{"formula": "CaGaAlSe4", "sg": "P4/nbm", "case": "(100) surface", "xc": "r²SCAN+rVV10", "ionization potential [eV]": 6.43}
{"formula": "MnLaSbO6", "sg": "P312", "xc": "r2SCAN meta-GGA", "bulk modulus [GPa]": 152}
{"formula": "Al7Ag5Dy", "sg": "Imm2", "xc": "r2SCAN meta-GGA", "density [g/cm³]": 6.53, "energy above competing phases [meV/atom]": 7, "states at Fermi level [per eV per atom]": 0.24}
{"formula": "Al3Ba3N5", "sg": "P-1", "case": "neutral aluminum monovacancy (V_{Al}), Al-rich", "xc": "r2SCAN meta-GGA", "formation energy [eV]": 6.06}
{"formula": "HgSrAs2O7", "sg": "P-1", "xc": "r2SCAN meta-GGA", "density [g/cm³]": 5.89, "energy above competing phases [meV/atom]": -1, "cohesive energy [eV/atom]": 4.20}
{"formula": "Ga3Co4V", "sg": "I4/mmm", "xc": "r2SCAN meta-GGA", "root-mean-square Fermi velocity [10⁵ m/s]": 3.37, "plasma frequency along a [eV]": 4.21, "plasma frequency along b [eV]": 4.21, "plasma frequency along c [eV]": 1.21}
{"formula": "Ag3KTe2", "sg": "C2/m", "xc": "r²SCAN+rVV10", "density [g/cm³]": 6.30, "energy above competing phases [meV/atom]": -3, "cohesive energy [eV/atom]": 2.99}
{"formula": "Sr3Ag2In9", "sg": "Immm", "xc": "r2SCAN meta-GGA", "density [g/cm³]": 6.78, "energy above competing phases [meV/atom]": 2, "cohesive energy [eV/atom]": 2.77, "states at Fermi level [per eV per atom]": 0.24}
{"formula": "zinc-blende GaN", "sg": "F-43m", "case": "neutral N vacancy, N-rich", "xc": "r2SCAN meta-GGA", "formation energy [eV]": 3.80}
{"formula": "orthorhombic ScLaO3", "experiment": "density 5.786 g/cm³ (perovskite, from unit-cell volume)", "xc": "r²SCAN+rVV10", "density [g/cm³]": 5.83, "energy above competing phases [meV/atom]": -72, "cohesive energy [eV/atom]": 7.30}
{"formula": "Nb8La3O24", "sg": "C2/m", "xc": "r2SCAN meta-GGA", "remark": "with most of the surface rearranged", "elongation of the equilibrium shape": 1.07, "flatness of the equilibrium shape": 1, "share of the equilibrium shape on its main form of face [%]": 32, "mean surface energy of the equilibrium shape [J/m²]": 1.032, "formation energy of a 5 nm particle [eV per atom]": -3.030, "sphericity of the equilibrium shape": 0.93}
{"formula": "Al5Co (100)", "sg": "I4/mcm", "case": "no spin", "xc": "r2SCAN meta-GGA", "surface energy [J/m2]": 1.44}
{"formula": "InScS3", "sg": "C2/m", "xc": "r2SCAN meta-GGA", "volume [Å³/atom]": 22.6}
{"formula": "Al7GaP8", "sg": "F-43m", "xc": "HSE06 hybrid DFT", "theoretical band gap [eV]": 2.27}
{"formula": "Rb2BaNb2O7", "sg": "C2/m", "xc": "r2SCAN meta-GGA", "theoretical band gap [eV]": 2.18}
{"formula": "chalcopyrite InCuSe2", "sg": "I-42d", "xc": "r2SCAN meta-GGA", "energy of the cheapest swap of two unlike atoms [eV]": 0.78}